DFT results

As measured, NaO (P-62m) has a density of 2.6 g/cm³ (hexagonal) and a = 6.22, c = 4.47 Å (hexagonal). When NaO in P-62m is calculated with PBEsol, the density is 2.629 g/cm^3, the avg. NN distance rNN is 1.940 angstrom, the lattice parameter a is 6.201 angstrom, the lattice parameter c is 4.437 angstrom and the Na-site bond length averaged over the 6 nearest neighbours is 2.380 angstrom.